orthorhombic SnO [#31], 2D sheet, layer count 3; rev-vdW-DF2; E_vac − E_CBM: 3.4 eV; vs observed: SnO (P4/nmm): electron affinity 3.8 eV (printed film about 4 nm thick, UPS)
BiAsSe2Te [R3m]; PBE+D3(BJ); hole effective mass mh* harmonically averaged over directions: 0.162 m_e
rock-salt HfN [Fm-3m], neutral N vacancy, 32-atom cell, N-rich; DFT-PBEsol (remark: doubtful); ΔEf: 3.4 eV
Na6B2Se5S [P1]; DFT-PBEsol; formation energy: -0.8 eV per atom